In2S2Se in P-3m1 by LDA → average DOS within approximately ±0.2 eV of the Fermi level 0.420 states/eV per atom
AlGaNd2O6 in R-3, +3% (0001) biaxial strain by PBEsol → a-axis lattice constant 5.554 Å, c 12.72 Å, theoretical density 7.057 g/cc, mean nearest-neighbor separation 2.023 Å, shortest O nearest-neighbour distance 1.925 Å, longest O–neighbour distance in the first coordination sphere 2.001 Å
AlLaO6Sc2 in R3, pressurized to 9 GPa by PBE → harmonic average of the effective mass of holes over crystal directions 1.934 mₑ
Ca3In in Fm-3m by r2SCAN → average DOS within approximately ±0.2 eV of the Fermi level 0.668 states/eV per atom, average electron speed at the Fermi level 4.186 10⁵ m/s
ordered In0.75Ga0.25Se in P3m1 by PBEsol+D3(BJ) (remark: doubtful: the gap is so narrow that the bands may be inverted) → harmonic average of the effective mass of holes over crystal directions 0.092 mₑ
BaTiO3 in Amm2, at 9 GPa by PBE → longest O–neighbour distance in the first coordination sphere 1.982 Å, volume change -7.252 %
Ruddlesden-Popper O4SnSr2 in I4/mmm by GLLB-SC → harmonic average of the effective mass of holes over crystal directions 1.748 mₑ
ordered Sn0.25Ge0.625Si0.125 in P3m1, -1.6% (0001) biaxial strain by PBE → calculated E_gap 0.0 eV
wurtzite SiGe in P63mc by PW91 → minimum optical phonon frequency ω_min at the Γ point (imaginary modes negative) 70.68 1/cm
AgLa3S7Si in P63, -1.5% (0001) biaxial strain by PBE+D3(BJ) → harmonic average of the effective mass of holes over crystal directions 1.102 mₑ
Fe3Ni4Pt in R-3m, +0.75% (0001) biaxial strain by MACE-MPA-0 (machine-learned potential) → atomic volume 12 Å³/atom
AgLaO7Ta2 in I-4m2 by PBEsol → atomic volume 14 Å³/atom